DFT results

Q: What does DD-RSH-CAM give for a boron-on-silicon substitution (B_{Si}) in 6H-SiC (site 2b at 1/3 2/3 0.17) (remark: further charges may be stable)?
A: The emission width at 300 K (electron capture at charge 0) is 0.70 eV.

Q: What does r2SCAN give for the (100) half-Heusler SnPtTi surface (Pt termination above TiSn and, on the other side, TiSn termination above Pt)?
A: The mean surface energy is 2.09 J/m² and the mean tensile surface stress averaged over directions is 1.7 N/m.

Task: estimate the r2SCAN result for the (103) stannite-type SnMnCu₂Se₄ surface (half a plane of Mn termination above Se).
Answer: outer atoms move out from slab middle (Mn) -1.70 Å

Q: What does r2SCAN give for the (001) Al₂ZnSe₃S surface (P1, #1) (half a plane of Al termination above 2 Se, from the bulk band edges)?
A: The ionization potential is 6.6 eV.

Q: What does r²SCAN+rVV10 with HSE06 band edges give for Re on Mo's site in MoSeS (P-3m1)?
A: The unpaired electrons (charge +1) is 0.00 and the unpaired electrons (charge 0) is 1.

Q: What does HSE06 give for the vacancy–manganese complex (V_{N}–Mn_{Ga}) in wurtzite GaN (P6₃mc, #186) (remark: shallow levels aren't counted)?
A: The highest stable charge is 3 e and the lowest stable charge is -1 e.

Task: estimate the r²SCAN with HSE06 band edges result for an oxygen monovacancy (V_{O}) in β-BeO (remark: further charges may be stable).
Answer: zero phonon line (electron capture at charge +1) 5.04 eV, relaxation energy (electron capture at charge +1) 1.74 eV, mean phonon energy (electron capture at charge +1) 92 meV, lower bound on the Huang Rhys factor (electron capture at charge +1) 18.8, classical barrier to nonradiative capture (electron capture at charge +1) 1.57 eV and emission peak if radiative (electron capture at charge +1) 3.31 eV

Q: What does r2SCAN give for the (101) Ga₆AuCa surface (P4/mmm, #123) (Ga termination above Ga and Ga)?
A: The work function is 4.4 eV.

Task: estimate the r²SCAN+rVV10 with HSE06 band edges result for a silicon-on-gallium substitution (Si_{Ga}) in Ga₅As₃Se₃ (Pmm2, #25) (site 2g at 0 0.34 0.01, in the growth that favours it most).
Answer: formation energy with Fermi level at valence band top (charge +1) -0.16 eV, formation energy with Fermi level at valence band top (charge 0) 1.25 eV and formation energy with Fermi level at valence band top (charge -1) 2.76 eV

Q: What does r²SCAN+rVV10 give for HgNp2Br8 (C2/m)?
A: The net magnetic moment is 0.0 μB per atom.

Task: estimate the r2SCAN result for the (01-12) surface of SrGeF6 (R-3) (ending in F over 2 F, from the bulk band edges).
Answer: electron affinity 2.5 eV

Q: What does HSE06 give for a carbon-on-oxygen substitution (C_{O}) in PdNa₂O₂ (Immm, #71)?
A: The transition level above valence band (+2/+1) is 0.10 eV, the transition level below conduction band (+2/+1) is 3.01 eV, the transition level above valence band (+1/0) is 0.69 eV, the transition level below conduction band (+1/0) is 2.42 eV, the transition level above valence band (0/-1) is 1.93 eV and the transition level below conduction band (0/-1) is 1.18 eV.

Q: What does r²SCAN+rVV10 with HSE06 band edges give for a cobalt-on-tantalum substitution (Co_{Ta}) in TaCuRb₂Se₄ (Fddd, #70) (remark: further charges may be stable)?
A: The emission width at 300 K (hole capture at charge -2) is 0.26 eV.

Q: What does r2SCAN give for the (001) surface of Pd7Se2 (P21/c) (ending in half a plane of Pd over Pd and Se)?
A: The work function is 5.0 eV.

Q: What does r2SCAN give for the (11-2) surface of LaGaTiO5 (C2/c) (ending in O over O and O)?
A: The outer atoms move out from slab middle (O) is -0.09 Å.

Task: estimate the r2SCAN result for the (112̄) Sr₂CaB₂O₆ surface (C2/m, #12) (O termination above SrO).
Answer: outer atoms move out from slab middle (O) -1.25 Å

Task: estimate the HSE06 result for the (001) SbN₂F₅ surface (Immm, #71) (2 F termination above SbN₂F, from the bulk band edges).
Answer: electron affinity 5.3 eV

Q: What does r²SCAN with HSE06 band edges give for antisite lithium on the calcium sublattice (Li_{Ca}) in CaLi₂GeO₄ (I4̄2m, #121) (remark: further charges may be stable)?
A: The transition level above valence band (0/-1) is 1.39 eV and the transition level below conduction band (0/-1) is 4.78 eV.

Task: estimate the r²SCAN with HSE06 band edges result for Zr on La's site in La3CuGeS7 (P63) (in the growth that favours it most) (remark: further charges may be stable).
Answer: formation energy with Fermi level at valence band top (charge +1) -0.36 eV, formation energy with Fermi level at valence band top (charge 0) 1.63 eV, formation energy with Fermi level at valence band top (charge -1) 4.08 eV, formation energy with Fermi level at valence band top (charge -2) 6.65 eV and formation energy with Fermi level at valence band top (charge -3) 8.82 eV

Task: estimate the RPA+ on HSE06's orbitals result for migration of the gallium interstitial in corundum Al₂O₃ (q=+1) (remark: this method missed its lab check).
Answer: migration barrier (in all three dimensions) 1.86 eV

Q: What does HSE06 give for Mn on Zn's site in Zn4B6O13 (I-43m)?
A: The transition level above valence band (+1/0) is 1.16 eV and the transition level below conduction band (+1/0) is 4.32 eV.

Q: What does HSE06 give for the (101̄4) MgSe surface (R3m, #160) (Mg termination above Se, from the bulk band edges)?
A: The ionization potential is 7.1 eV.

Task: estimate the r²SCAN with HSE06 band edges result for an oxygen monovacancy (V_{O}) in TiSr₂O₃F₂ (P4/nmm, #129) (site 4f at 0.75 0.25 0.29) (remark: further charges may be stable).
Answer: unpaired electrons (charge +2) 0.00, unpaired electrons (charge +1) 1 and unpaired electrons (charge 0) 0.00

Q: What does r²SCAN+rVV10 with HSE06 band edges give for a vanadium-on-zinc substitution in ZnCd₃Te₄ (P4̄3m, #215) (in the growth that favours it most)?
A: The formation energy with Fermi level at valence band top (charge +2) is 0.75 eV, the formation energy with Fermi level at valence band top (charge +1) is 0.22 eV, the formation energy with Fermi level at valence band top (charge 0) is 1.07 eV and the formation energy with Fermi level at valence band top (charge -1) is 3.25 eV.

Task: estimate the r2SCAN result for the (0001) Al₅Rh₂ surface (P6₃/mmc, #194) (Al termination above 3 Al and, on the other side, 3 Al termination above Rh₄Al₃).
Answer: mean surface energy 1.49 J/m² and mean tensile surface stress averaged over directions 0.7 N/m

Task: estimate the r²SCAN+rVV10 result for V₇S₁₂ (C2/m, #12).
Answer: exfoliation energy 26.2 meV/Å², exfoliation energy 37 meV/atom, exfoliation energy from a better stacking 27.6 meV/Å², layer states at Fermi level 0.36 per eV per atom and layer work function 6.16 eV

Task: estimate the r2SCAN result for the (011) surface of V3B4 (Immm) (ending in V over B).
Answer: work function 3.6 eV

Task: estimate the r²SCAN+rVV10 result for the (001) Sc₄Te₅Se surface (C2/m, #12) (half a plane of Te termination above Te and Sc).
Answer: work function 5.4 eV

Q: What does r2SCAN give for a self-trapped hole (STH) in α-AgI₃O₈?
A: The trapping energy is 0.65 eV, the level above valence band is 1.34 eV and the distortion energy is 0.69 eV.

Q: What does r²SCAN with HSE06 band edges give for a lanthanum-on-calcium substitution (La_{Ca}) in Al₂Ca₃Si₃O₁₂ garnet (in the growth that favours it most) (remark: further charges may be stable)?
A: The formation energy with Fermi level at valence band top (charge +1) is -3.50 eV.

Task: estimate the r2SCAN result for the (201̄) Cu₂Mg₃Sr₂ surface (C2/m, #12) (half a plane of Sr termination above Mg).
Answer: tensile surface stress averaged over directions 0.8 N/m

Q: What does r²SCAN+U give for a random substitutional alloy of CaVRhO₄ (P2₁/c, #14)?
A: The mean nearest neighbour distances (V–O) is 2.04 Å and the mean nearest neighbour distances (Rh–O) is 2.06 Å.